rhombohedral CaPb2Br6 (R-3m) by rVV10 => C13 13.42 GPa, C33 21.60 GPa, C44 8.24 GPa, Poisson's ratio (Hill) 0.307